Crystal, Space group, Case, Theory, E_f [eV atom⁻¹]
Zr₄Pd₃PtGe₄, "Pm, monoclinic", -, DFT (PBEsol), -1.01
Sc₃Ni₃LiZn₂Al₃, "Imm2, orthorhombic", -, DFT (r2SCAN), -0.50
Al₃SbAs₂, "Cmcm, orthorhombic", -, DFT (PBEsol), -0.16
Ga₆Te₂Se₃S, "Cm, monoclinic", "sheet, 1 layer thick", rev-vdW-DF2, -0.43